- tetragonal BiLaO$_{8}$V$_{2}$ [I-4m2, No. 119]: PBEsol+U ΔH$_{mix}$ relative to BiVO$_{4}$ (I41/amd) and LaVO$_{4}$ (I41/amd) 3.317 meV per atom